First-principles data

monoclinic Ge1 Pt1 S2 Se1 in C2/m, monoclinic by HSE03 => theoretical largest energy gap near the Fermi level 1.606 eV, theoretical E_LUMO − E_HOMO 1.606 eV
rhombohedral S2 Sc3 in R-3m, rhombohedral by HISS => theoretical band gap 0.00 eV
B2 ScZn, (110) slab, film thickness 7.0 Å by hybrid DFT (HSE06) => electronic DOS in a window of about ±0.2 eV centered on the Fermi energy 0.710 states/eV per atom
rhombohedral Ga3 Rh4 Sc1 in R-3m, rhombohedral, (10-10) slab, film thickness 5.0 Å by PET-OMat-S (machine-learned potential) => surface energy σ 1.61 J/m²